bare monoclinic ZrO2(-111), surface Zr atom (bonded to 6 O, and to N of the adsorbate; 0.9 Å below the adsorbate-free surface's top heavy atom; one of 2 alike) beside intact adsorbed SiH(NMe2)3, coverage 0.75 per nm²; PBEsol ΔSCF on r²SCAN+rVV10 geometries (remark: its lab check passed, but had no case like this; its calibration, in a metal, may not carry over; less sure, as electrons probably drifted into a level that the hole pulls down; less sure for a transition metal in a compound); Zr 3d5/2 binding energy (referenced to the vacuum level of the adsorbate-free surface, calibrated to one measured line) 186.15 eV